Simulation summary

Compound  Symmetry  System  Method  Result
ordered In0.75Al0.25As  R3m, rhombohedral  +1.5% biaxial strain parallel to (0001), zero out-of-plane strain  DFT (PBE)  average nearest-neighbor distance 2.624 Å; shortest As–neighbor distance in the first coordination shell 2.489 Å; longest center-to-vertex distance in the As coordination polyhedron 2.703 Å
trigonal GST  -  [11-20], [0001] shear strain component = +3.6%  rev-vdW-DF2  average nearest-neighbor distance 2.978 Å; shortest Sb–neighbor distance in the first coordination shell 2.995 Å; longest center-to-vertex distance in the Sb coordination polyhedron 3.199 Å
ordered PbZr0.5Ti0.5O3  P4mm, tetragonal  +2.4% biaxial strain parallel to (001), zero out-of-plane strain  DFT (PBEsol)  average nearest-neighbor distance 2.083 Å; shortest O–neighbor distance in the first coordination shell 1.771 Å; longest center-to-vertex distance in the O coordination polyhedron 2.091 Å
ordered Sn0.125Si0.875  Cm, monoclinic  lattice fixed to that of Si7Ge  DFT (PBEsol)  average nearest-neighbor distance 2.334 Å; ⟨d⟩ from the Sn site to its 4 NNs 2.481 Å
ordered In0.125Ga0.375Al0.5N  Cm, monoclinic  +1.5% strain along [001], no Poisson relaxation  r2SCAN meta-GGA  average nearest-neighbor distance 1.921 Å; shortest N–neighbor distance in the first coordination shell 1.838 Å; longest center-to-vertex distance in the N coordination polyhedron 2.138 Å
HfZrBr8  P2  on the lattice of HfZrCl8  PBE+D3(BJ)  average nearest-neighbor distance 2.523 Å; avg. 1NN shell distance (Br site) 2.615 Å
SnSSe  -  sheet, isotropic in-plane strain of +3%  DFT (PBE)  average nearest-neighbor distance 2.690 Å; thickness excluding van der Waals radii 2.997 Å; shortest Sn–neighbor distance in the first coordination shell 2.661 Å; longest center-to-vertex distance in the Sn coordination polyhedron 2.748 Å
Be3Zn3S4Se2  Cm  +1% uniaxial strain along [001], other dimensions held  DFT (PBE)  average nearest-neighbor distance 2.198 Å; shortest S–neighbor distance in the first coordination shell 2.103 Å; longest center-to-vertex distance in the S coordination polyhedron 2.393 Å
SrMg2N2  P-3m1, trigonal  -3.6% biaxial strain parallel to (0001), zero out-of-plane strain  DFT (PBE)  average nearest-neighbor distance 2.223 Å; shortest N–neighbor distance in the first coordination shell 2.104 Å; longest center-to-vertex distance in the N coordination polyhedron 2.266 Å
HfNbCr2Al2C2  P3m1  on the lattice of NbMoCr2Al2C2  DFT-LDA  average nearest-neighbor distance 2.152 Å; ⟨d⟩ from the Hf site to its 3 NNs 2.181 Å
MnCl2  C2/m  -3% biaxial strain in the (001) plane, other dimensions held  rev-vdW-DF2  average nearest-neighbor distance 2.495 Å; shortest Cl–neighbor distance in the first coordination shell 2.495 Å; longest center-to-vertex distance in the Cl coordination polyhedron 2.501 Å
Hf2Se3Te  P3m1  on the lattice of Pt2Se3Te  PBE+D3(BJ)  average nearest-neighbor distance 2.610 Å; ⟨d⟩ from the Hf site to its 6 NNs 2.629 Å